Computed values

Within DFT-r2SCAN, a (101)-oriented Nd2Ni2Al surface in Immm (top layer Nd, then 2 Ni) is found to have an electron work function of 2.42 eV.
Within DFT-r2SCAN, the (01-12) surface of Zr4O in R-3 (ending in half a plane of Zr over 2 Zr and O) is found to have an electron work function of 3.12 eV.
Within DFT-r2SCAN, the (001) surface of TaNb2Mn3 in P4/mmm (ending in Nb over Mn and Nb) is found to have an electron work function of 4.33 eV.
a (100)-oriented E-phase TiNiSi surface (top layer a half layer of Ti, then Ti) was studied in DFT-r2SCAN, where its electron work function equals 3.25 eV.
Within DFT-r2SCAN, a (001)-oriented Co3Ga2Al surface in P4/mmm (top layer a half layer of Ga, then Co and Al) is found to have an electron work function of 4.52 eV.
Within DFT-r2SCAN, the (001) surface of LaAu2In2 in I4/mmm (ending in half a plane of Au over 2 In) is found to have an electron work function of 4.58 eV.
Within r²SCAN+rVV10, a (10-12)-oriented BaAuAs surface in P6_3/mmc (top layer AuAs, then 2 Ba) is found to have an electron work function of 3.13 eV.
Within DFT-r2SCAN, a (001)-oriented TiMnPd6 surface in P4/mmm (top layer MnPd, then 2 Pd) is found to have an electron work function of 4.65 eV.
a (112)-oriented W2CoB2 surface in Immm (top layer B, then W) was studied in DFT-r2SCAN, where its electron work function equals 4.97 eV.
The (101) surface of Sr2MnNbO6 in I4/m (ending in SrO over O) was studied in DFT-r2SCAN, where its electron work function equals 2.46 eV.
Within DFT-r2SCAN, a (110)-oriented rock-salt scandium monoselenide surface (top layer a half layer of ScSe, then ScSe) is found to have an electron work function of 2.87 eV.
Within DFT-r2SCAN, the (110) surface of Pu2Pt2In in P4/mbm (ending in half a plane of Pu over 2 In) is found to have an electron work function of 3.26 eV.
Within DFT-r2SCAN, a (114)-oriented Mg7In surface in I4/mmm (top layer Mg7In, then Mg7In) is found to have an electron work function of 3.86 eV.
a (100)-oriented Ba8CuIn2 surface in C2/m (top layer a half layer of Cu, then Ba) was studied in DFT-r2SCAN, where its electron work function equals 2.24 eV.
a (20-1)-oriented FeTaTe3 surface in P2_1/m (top layer Te, then Ta, Te and Fe) was studied in r²SCAN+rVV10, where its electron work function equals 4.80 eV.
a (011)-oriented RuIr3O8 surface in Immm (top layer 2 O, then 2 Ir) was studied in DFT-r2SCAN, where its electron work function equals 6.03 eV.
Within r²SCAN+rVV10, a (110)-oriented Hg3TeSe2 surface in Cc (top layer Hg, then Se and Hg) is found to have an electron work function of 4.31 eV.
Within DFT-r2SCAN, a (100)-oriented NbCoIrZn surface in F-43m (top layer CoIr, then NbZn) is found to have an electron work function of 4.50 eV.
a (012)-oriented Zr4Co3Rh surface in Pm (top layer 2 Co, then 2 Zr) was studied in DFT-r2SCAN, where its electron work function equals 3.99 eV.
a (010)-oriented CaZn surface in Cmcm (top layer Ca, then Zn) was studied in DFT-r2SCAN, where its electron work function equals 2.62 eV.
a (010)-oriented TiTa2O6 surface in P-1 (top layer Ta, then Ti2O6) was studied in DFT-r2SCAN, where its electron work function equals 3.37 eV.
Within DFT-r2SCAN, a (011)-oriented ordered Mg0.5Zn1.5Ga surface in Immm (top layer Zn, then Mg) is found to have an electron work function of 4.11 eV.
Within DFT-r2SCAN, the (101) surface of EuRhGe3 in I4mm (ending in half a plane of Eu over Ge) is found to have an electron work function of 3.20 eV.
Within DFT-r2SCAN, the (0001) surface of V6C2N in P-31m (ending in 3 V over 2 C) is found to have an electron work function of 4.76 eV.